Compound & Symmetry & Case & Functional & Remark & Result \\
\hline
amorphous Ga2O3 & - & Ga atom (bonded to 5 O; 3.71 Å from the defect) at an O vacancy holding one H (charge -1; as H on metal; the missing O was bonded to 3 Ga; nearest metals Ga at 1.7 Å, Ga at 1.7 Å, Ga at 2.0 Å, Ga at 3.3 Å and Ga at 3.3 Å) & DFT (r2SCAN) & not checked against measurements; a learned potential made the glass; metals trap two of the electrons; without the cell's charged background, about 0.2 eV higher per unit of positive charge; with the core hole its sign may differ & Ga 1s binding energy shift in the initial-state approximation, relative to the Ga mean in the pristine film 0.16 eV; ΔEB(Ga 1s, initial state) with respect to the same site in the defect-free cell 0.06 eV \\
hexagonal La2O3 & P-3m1 & C on La's site, net spin 0 μB at charge +1 and 1 μB at charge 0 & DFT (r2SCAN) & one charge is never the lowest (negative U); this method missed its lab check & donor level (1+/0) above Ev 3.94 eV; donor level (1+/0) below Ec 0.29 eV \\
In-adatom-stabilized clean InN(0001̄)-(2×2) surface & - & reaction GaH(g) → GaH* (adsorption of a growth species), surface supercell of 1.30 nm² & r2SCAN+rVV10 & not checked against measurements; a bond of the slab itself opens & adsorption energy Ead (more negative means stronger binding) -4.16 eV \\
gaseous SeHBr & - & name: bromohydridoselenium & binary-encounter-Bethe (BEB) theory on G0W0 levels//ωB97X-D3(BJ) & not checked against measurements & σ_ion (total, electron impact, 70 eV) 9.12 Å²; σ_ion (total, electron impact, 100 eV) 8.42 Å²; σ_ion (total, electron impact, 200 eV) 6.18 Å²; σ_ion (total, electron impact, 500 eV) 3.41 Å²; σ_ion (total, electron impact, 1000 eV) 2.01 Å² \\
polar orthorhombic ZrO₂ (space group 29) with cation-site Mg at 6.25% and compensating O vacancies on 3.12% of the O sublattice & - & (001) film, 0% biaxial strain, Zr₃₀Mg₂O₆₂ SQS cell, homogeneous polarization switching with polar and spacer layers interchanged & HSE06 on r2SCAN+rVV10 geometries & the polar phase is strongly distorted & theoretical band-gap energy (at the transition state) 5.25 eV \\
reaction Ru(acac)2(CO)2* → Ru(acac)2(CO)* + CO* on Al-terminated RuAl(100) precovered with 11.2 H per nm² & - & 1.61 nm² cell, acac: acetylacetonate & rev-vdW-DF2 & this method missed its lab check on clean surfaces' barriers; it binds differently on the clean surface & change in apparent activation energy relative to the clean surface, both measured from the gas phase -1.94 eV \\
N₂(ad) on an Ir(111) slab preloaded with 1.9 C5H4Et groups per nm² & - & A = 1.61 nm² & rev-vdW-DF2 & this method missed its lab check on clean surfaces; the clean surface's cell may differ in width & E_ads − E_ads(clean surface), positive if weaker 0.12 eV \\
C & Fd3̄m & substitutional Nb impurity (NbC), charge -1, spin 1, about Td symmetry, nucleus: C with 4 C at 1.53 to 1.55 Å, 4.38 Å from the atom with the most spin, mean of 12 alike & PBEsol on HSE06 geometries & - & isotropic ¹³C hyperfine coupling constant 3.53 MHz; axial component b of the carbon-13 hyperfine tensor (A∥ = a + 2b) 0.22 MHz; Voronoi spin population of the atom 0.002 electrons \\